[r²SCAN] interstitial H near the Si3N4/Si(001) interface, z = 0.4 Å into a-Si3N4 (z = 0 at interface 1), nearest bonded atoms 1 N at q = +1 and 1 Si at q = -1 (remark: one site in one model; a metastable level in HSE06; its rebonding leaves an atom further out short of a bond; the same calculation in HSE06 missed its lab check): Fermi energy relative to the Si VBM at which charge states 0 and -1 are equally stable = 0.15 eV
[TASK] interstitial O near the interface of SiO2 on Si(111), 5.6 Å into the amorphous SiO2 from interface 2, bonded to 2 Si at charge 0, bonded to 2 Si at charge -2 (remark: one site in one model; one charge is only metastable; the defect moves or rebonds away from this site; the same calculation in HSE06 missed its lab check): Fermi energy relative to the Si VBM at which charge states 0 and -1 are equally stable = -0.50 eV
[HISS] vacant Si site near the boundary between HfSiO4 and a Si(001) substrate, interface 1: upper (001) face of Si next to HfSiO4, distance into Si: 1.8 Å, site coordination: 4 Si (remark: one site in one model; a metastable level in HSE06; a nearby site is lower; a lower state of another sort isn't counted; the defect moves or rebonds away from this site; includes a wider rearrangement of the stack; its rebonding leaves an atom further out short of a bond; not converged with the cell's size; the same calculation in HSE06 missed its lab check): Fermi energy relative to the Si VBM at which charge states 0 and -1 are equally stable = 1.13 eV
[HSE] B_Si–H complex near the Si(001)/HfO2 interface, 0.0 Å into the amorphous HfO2 from interface 1, the upper (001) face of silicon against HfO2 (remark: one site in one model; one charge is only metastable; the passivant doesn't stay bonded at the defect; this method missed its lab check): Fermi energy relative to the Si VBM at which charge states 0 and -1 are equally stable = 2.20 eV, Fermi energy relative to the Si VBM at which charge states 0 and -2 are equally stable = 1.27 eV
[TASK] an O vacancy near the interface of ZrO2/SiO2 on Si(001), 1.7 Å into the amorphous SiO2 from interface 3, the second interface of SiO2 with ZrO2, at a site bonded to 2 Si (remark: one site in one model; includes a wider rearrangement of the stack; not converged with the cell's size; the same calculation in HSE06 missed its lab check): Fermi energy relative to the Si VBM at which charge states +2 and 0 are equally stable = 0.17 eV
[TASK] regular Si-Si bond with 2 added F in the interfacial region of Si4O5N2 on Si(001), distance from interface 2 into the amorphous Si4O5N2: 0.1 Å (remark: one site in one model; one charge is only metastable; the same calculation in HSE06 missed its lab check): Fermi energy relative to the Si VBM at which charge states +2 and 0 are equally stable = -0.95 eV
[r²SCAN] O vacancy near the interface of Hf0.5Zr0.5O2/SiO2 on Si(001), 2.7 Å into the amorphous Hf0.5Zr0.5O2 from interface 2, the first interface of SiO2 with Hf0.5Zr0.5O2, at a site bonded to 1 Hf + 2 Zr (remark: one site in one model; includes a wider rearrangement of the stack; not converged with the cell's size; a lower structure may be missing; the same calculation in HSE06 missed its lab check): Fermi energy relative to the Si VBM at which charge states +2 and 0 are equally stable = 0.67 eV
[r²SCAN] V_N–O complex near the Si(001)/Si2N2O interface, in the silicon, 0.2 Å away from interface 1 (remark: one site in one model; the same calculation in HSE06 missed its lab check): Fermi energy relative to the Si VBM at which charge states +1 and 0 are equally stable = 0.45 eV
[r²SCAN] missing O atom near the interface of an Al2O3 film on Si(001), 5.3 Å inside the a-Al2O3 layer, measured from interface 2 at the lower Si (001) face, site with 3 Al neighbours (remark: one site in one model; one charge is only metastable; includes a wider rearrangement of the stack; not converged with the cell's size; a lower structure may be missing; the same calculation in HSE06 missed its lab check): Fermi energy relative to the Si VBM at which charge states +2 and +1 are equally stable = 1.04 eV
[HSE] Si vacancy near the interface of coherently strained Ge on Si(001), 7.5 Å into the Si from interface 1, Si coordination 4 (remark: one site in one model; one charge is only metastable; this method missed its lab check): Fermi energy relative to the Si VBM at which charge states -1 and -2 are equally stable = 0.86 eV, (-1/-2) charge transition level below the CBM of Si = 0.27 eV